First-principles data

| Compound | Symmetry | Functional | Remark | Average distance from the In site to its 9 nearest neighbors [Å] |
|---|---|---|---|---|
| CaMg5InGa | C2/c, No. 15 | DFT (r2SCAN) | doubtful: the k-mesh, or the interpolation on it, may be too coarse | 3.020 |